Q: What does HLE16 give for a neutral missing F atom (V(F)) in CsHgBiF6 (#149) (27-atom simulation cell) (remark: doubtful: differences from other cells or methods may come from unequal k-meshes, smearings or other settings)?
A: The largest local magnetic moment (spin contribution) is 0.473 Bohr magnetons.

Task: estimate the optPBE-vdW result for CuSiO3 (#51) (remark: not the ground state).
Answer: largest local magnetic moment (spin contribution) 0.642 Bohr magnetons

Q: What does PBEsol give for N incorporated on the O sublattice (N(O)) (site 2 of 2) in LuH2O2Cl (#62) (6.25% N doping) (remark: doubtful: the result may have an error that comes from the set-up or the analysis)?
A: The largest local magnetic moment (spin contribution) is 0.232 Bohr magnetons.

Q: What does PBEsol give for DyAl3B4O12 (#155)?
A: The largest local magnetic moment (spin contribution) is 4.844 Bohr magnetons.

Q: What does TPSS give for K6Fe2O5 (#8)?
A: The largest local magnetic moment (spin contribution) is 3.280 Bohr magnetons.

In experiments on CoBr2 (P-3m1), the ordered moment is 2.86 μB (for Co, 4.2 K).
Q: What does rVV10 give for CdI2-type CoBr2?
A: The largest local magnetic moment (spin contribution) is 2.493 Bohr magnetons.

Q: What does MVS give for a 2D sheet of PuI3 (#63) (1-layer)?
A: The largest local magnetic moment (spin contribution) is 4.995 Bohr magnetons.

Q: What does HSE06 give for Hf3Cr2C2N3 (#160)?
A: The largest local magnetic moment (spin contribution) is 2.569 Bohr magnetons.

Q: What does r²SCAN+D3(BJ) give for CrTe2I (C2/m)?
A: The largest local magnetic moment (spin contribution) is 3.290 Bohr magnetons.

Q: What does MS0 give for NaMn3O6 (#12)?
A: The largest local magnetic moment (spin contribution) is 2.456 Bohr magnetons.

Q: What does HSE06 give for FeIr4ZnGa2 (P4/mmm)?
A: The largest local magnetic moment (spin contribution) is 3.653 Bohr magnetons.

Q: What does r²SCAN+rVV10 give for the (110) Sr2Mn2SnO8 surface (#12) (5.2 Å slab) (remark: doubtful: the result may have an error that comes from the set-up or the analysis)?
A: The largest local magnetic moment (spin contribution) is 2.388 Bohr magnetons.

Q: What does r2SCAN give for the (010) Fe2P2O7 surface (#12) (12.0 Å slab)?
A: The largest local magnetic moment (spin contribution) is 3.703 Bohr magnetons.

Task: estimate the BEEF-vdW result for a 2D sheet of RuInI6 (#5) (1-layer).
Answer: largest local magnetic moment (spin contribution) 0.717 Bohr magnetons

Q: What does r²SCAN+rVV10 give for the (100) surface of Co2Cu5 (Immm) (6.1 Å film)?
A: The largest local magnetic moment (spin contribution) is 2.037 Bohr magnetons.

Task: estimate the HSE06+D3(BJ) result for orthorhombic CuGeO3 (remark: not the ground state).
Answer: largest local magnetic moment (spin contribution) 0.775 Bohr magnetons

Task: estimate the TASK result for Cs2MgCrH6 (#164).
Answer: largest local magnetic moment (spin contribution) 2.136 Bohr magnetons

Task: estimate the optB86b-vdW result for the (110) Tl2ReCl2Br4 surface (#12) (11.5 Å slab) (remark: not the ground state).
Answer: largest local magnetic moment (spin contribution) 2.289 Bohr magnetons

Q: What does r2SCAN give for a neutral missing Al atom (V(Al)) (site 4 of 5) in Al5PAs2Sb2 (#160) (70-atom simulation cell)?
A: The largest local magnetic moment (spin contribution) is 0.338 Bohr magnetons.

Q: What does TM give for a 2D sheet of CuSO4?
A: The largest local magnetic moment (spin contribution) is 0.626 Bohr magnetons.

Task: estimate the r2SCAN result for the (100) surface of GdVO4 (I41/amd) (10.8 Å film).
Answer: largest local magnetic moment (spin contribution) 6.931 Bohr magnetons

Q: What does rSCAN give for Ba3Fe2SnO9 (#164)?
A: The largest local magnetic moment (spin contribution) is 3.459 Bohr magnetons.

Task: estimate the r2SCAN result for a neutral missing Al atom (V(Al)) in AlB3N4 (#215) (64-atom simulation cell) (remark: doubtful).
Answer: largest local magnetic moment (spin contribution) 0.497 Bohr magnetons

Task: estimate the r2SCAN result for Rb2CdNiF6 (Fm-3m) (remark: not the ground state).
Answer: largest local magnetic moment (spin contribution) 1.755 Bohr magnetons